Computed values

We ran PBEsol on a (11$\bar{2}$0)-oriented GePt$_{2}$SiTi$_{2}$ surface (R3m) (film 8.3 angstroms in thickness) and found that its surface formation energy is 2.2 J m-2. We ran PBEsol on a (1 1 1)-oriented L12 scandium trialuminide surface (film 14.1 angstroms in thickness) and found that its surface formation energy is 1.4 J m-2. We ran PBE+D3 on CGe$_{2}$O$_{2}$ (I$\bar{4}$m2) (remark: doubtful: differences from other cells or methods may come from unequal k-meshes, smearings or other settings) and found that its conduction-band effective mass is 0.29 m_0. When a (0 0 1)-oriented ordered Ge$_{0.5}$Si$_{0.5}$O$_{2}$ surface (P2$_{1}$) (film 14.3 angstroms in thickness) is calculated with HSE06@PBE, the ionization potential is 9.5 eV.